Calculated properties

Calculations on rock salt-type AlN:Zn,Ti (8.33% Zn, 8.33% Ti, relative to all cations) (0 GPa, Al₄₀Zn₄Ti₄N₄₈ quasirandom supercell, single configuration) with r²SCAN+rVV10 yield a V/N_cation of 16.98 Å³.